Simulation summary

We ran HISS on orthorhombic V₃C₂N in Immm, No. 71 (+1% biaxial strain in the (001) plane) and found that its volume is 9 Å³ per atom.